| formula | space group | case | theory | theoretical band gap [eV] |
|---|---|---|---|---|
| AlYSc2N4 | Cm | in the unit cell of Sc2AlInN4 | B3LYP | 1.71 |